First-principles data

## methylated a-SiO2 (SiOCH model) with 2.8 Si-CH3 and 1.4 OH per nm², reaction Ru(tmm)(CO)3 → Ru(tmm)(CO)2* + CO (Ru(tmm)(CO)3 = tricarbonyl(trimethylenemethane)ruthenium) at a full inhibitor layer of butanoic acid (bound by nPrCOOH + OH* → C4H7O2* + H2O; 0.7 per nm²), 1.45 nm² cell, gas at 10 Pa
transition-state theory on rev-vdW-DF2//r2SCAN+rVV10 results
remark: not checked against measurements; an unconfirmed saddle; one patch of a glass that a learned potential made; the slab may have a lower form; with estimated vibrations
log10 of the net rate per site in s⁻¹ at 150 °C, ignoring competing reactions: -16.3
log10 of the net rate per site in s⁻¹ at 250 °C, ignoring competing reactions: -13.3
log10 of the net rate per site in s⁻¹ at 350 °C, ignoring competing reactions: -11.3